Q: What does DD-PBE0 on HSE06 geometries give for the (Li_{Zn} + Mg_{Zn}) complex in InGaZnO₄ [P2/m, monoclinic] (Ga and Zn ordered in rows, charge +1, spin 1, about Cs symmetry, nucleus: Zn with 4 O at 1.96 to 2.04 Å, 2.04 Å from the atom with the most spin, mean of 2 alike) (remark: the isotropic part lacks core polarization)?
A: The a_iso(⁶⁷Zn) is -6.57 MHz and the ⁶⁷Zn anisotropic hyperfine constant b (A∥ = a + 2b) is -0.35 MHz.

Q: What does r2SCAN on HSE06 geometries give for Ag on Zn's site next to N on O's site in wurtzite ZnO [P63mc] (charge -1, spin 1/2, about C3v symmetry, nucleus: Zn with 4 O at 1.97 to 2.01 Å, 2.96 Å from the atom with the most spin) (remark: the isotropic part lacks core polarization)?
A: The a_iso(⁶⁷Zn) is -1.62 MHz and the ⁶⁷Zn anisotropic hyperfine constant b (A∥ = a + 2b) is 0.31 MHz.

Task: estimate the r2SCAN on HSE06 geometries result for a Zn_{Ge} center in rutile GeO₂ (charge 0, spin 1, about Cs symmetry, nucleus: Zn with 6 O at 1.94 to 2.09 Å, part of the defect, 2.09 Å from the atom with the most spin) (remark: the isotropic part lacks core polarization).
Answer: a_iso(⁶⁷Zn) -24.8 MHz and ⁶⁷Zn anisotropic hyperfine constant b (A∥ = a + 2b) 8.30 MHz

Task: estimate the r2SCAN on HSE06 geometries result for the (Zn_{Sn} + Zn_{Sn}) complex in rutile SnO₂ [P4₂/mnm, tetragonal] (charge -3, spin 1/2, about Cs symmetry, nucleus: Zn with 6 O at 2.05 to 2.21 Å, part of the defect, 2.21 Å from the atom with the most spin) (remark: the isotropic part lacks core polarization).
Answer: a_iso(⁶⁷Zn) -8.73 MHz and ⁶⁷Zn anisotropic hyperfine constant b (A∥ = a + 2b) -0.49 MHz

Task: estimate the r2SCAN on HSE06 geometries result for the (Ga_{Al} + Zn_{Al}) complex in corundum (Al₂O₃) (charge 0, spin 1/2, about C1 symmetry, nucleus: Zn with 5 O at 1.91 to 2.16 Å, part of the defect, 2.26 Å from the atom with the most spin) (remark: HSE06, which gave the structure, may spread the hole too far; the isotropic part lacks core polarization).
Answer: a_iso(⁶⁷Zn) -33.0 MHz and ⁶⁷Zn anisotropic hyperfine constant b (A∥ = a + 2b) 11.6 MHz